Calculated properties

At the ωB97M-V//r2SCAN+rVV10 level, the reaction Ge2H6 → Ge2H5* + H* (with the H going to the surface's O) on a-HfO2 with a surface OH coverage of 6.7 per nm² (simulation cell cross-section 1.19 nm²) (remark: r2SCAN+rVV10 missed its lab check on barriers; one patch of a glass that a learned potential made; other bonds change too) shows an energy barrier with respect to the adsorbed state of 0.84 eV and an apparent barrier (transition state vs. separated reactants) of 0.16 eV.